Simulation summary

vdW-DF3-opt2 run on Ba2CPNBr2 (space group #8) (remark: doubtful: the cell and its end members may not have kept one structure) finished: mixing energy relative to Ba2CN2Br2 and Ba2CP2Br2 in the C2/m structure = 25.63 meV atom⁻¹